{"formula": "InGaZnO4 (amorphous, low density, 5.53 g/cm³)", "case": "O atom (neighbours Ga at 1.81 Å (which has 4 O), In at 2.09 Å (5 O), In at 2.15 Å (5 O), Zn at 2.37 Å (5 O)), pristine, quenched model 8, 1 eV broadening, energies calibrated against the measured ZnO peak", "xc": "r2SCAN with half a core hole", "remark": "such values missed their lab check; a learned potential made the glass", "O K-edge onset energy (σ = 0.25 Mb) [eV]": 532.24, "absorption-weighted mean photon energy ⟨E⟩ at the O K edge from 528 to 548 eV [eV]": 539.09, "O K-edge XAS peak position (1st of 3 peaks) [eV]": 533.6, "O K-edge XAS peak position (peak 2 of 3) [eV]": 536.3, "O K-edge absorption peak energy (3rd of 3 peaks) [eV]": 538.4}